Computed values

With DFT (r2SCAN), we obtain for interstitial F at the Σ3 (111)[1-10] symmetric tilt grain boundary in CsCl-type NiAl (1.76 solute atoms per nm²) a closest F-Ni approach of 2.21 Å and an increase in normal expansion over the pure, solute-free grain boundary of 0.25 Å.